{"compound": "Nb₂VCN₂", "space_group": "Cm, monoclinic", "method": "BLYP", "remark": "doubtful: it includes the strain energy of another functional's geometry", "formation energy per atom [eV/atom]": -0.89}
{"compound": "ScMo₂Al₄", "space_group": "I4/mmm, tetragonal", "method": "HSE06 hybrid DFT", "formation energy per atom [eV/atom]": -0.42}